DFT results

* Mo2WPd3AlGe2 (space group Pm): r2SCAN E_f -0.04 eV/atom
* Ni2CrSe4 (space group P-42m): rev-vdW-DF2 E_f -0.31 eV/atom
* Sr2Au6Sn (space group Fm-3m): PBEsol E_f -0.49 eV/atom
* LaAu3As2 (space group C2/m): r2SCAN (remark: doubtful: it includes the strain energy of another functional's geometry) E_f -0.56 eV/atom
* SrRhHgGa2 (space group P4/mmm): PBEsol E_f -0.39 eV/atom
* Cr4AgHgSe8 (space group F-43m): HSE06 E_f -0.70 eV/atom
* Ga4AlAs3Sb2 (space group Imm2): r2SCAN E_f -0.37 eV/atom
* lanthanum lutetium oxide (LaLuO3) (space group P3m1): revTPSS (remark: doubtful: it includes the strain energy of another functional's geometry) E_f -3.48 eV/atom
* Ag4S3 (space group I41/amd): PBEsol E_f 0.06 eV/atom
* Co2TaSi2 (space group I4/mmm): HSE06 (remark: doubtful: it includes the strain energy of another functional's geometry) E_f -0.36 eV/atom
* CdTiN2 (space group I-42d): LDA E_f -0.91 eV/atom
* MgCr3VSe8 (space group R3m): PET-OMat-S (machine-learned potential) E_f -0.65 eV/atom
* AlSiTe3 (space group C2/m): rev-vdW-DF2 E_f -0.26 eV/atom
* V2Pd3 (space group I4/mmm): PET-MAD-S 1.6 (machine-learned potential) E_f -0.22 eV/atom
* WMoS4 (space group Amm2): TM (remark: doubtful: it includes the strain energy of another functional's geometry) E_f -0.96 eV/atom
* Ta2CN (space group P3m1): revTPSS (remark: doubtful: it includes the strain energy of another functional's geometry) E_f -0.31 eV/atom